{"compound": "Sc-doped layered hexagonal AlN (8.33% of cation sites, layers held flat)", "system": "pinned to the wurtzite polymorph's (0001) surface mesh, biaxial in-plane strain of +2%, cation disorder from a single Al44Sc4N48 SQS", "method": "HSE06 on r2SCAN+rVV10 geometries", "remark": "not checked against measurements", "valence band maximum relative to that of the wurtzite film, aligned at the anions [eV]": 1.22, "conduction band offset (this phase's CBM minus the wurtzite film's, aligned on the anions) [eV]": 0.07}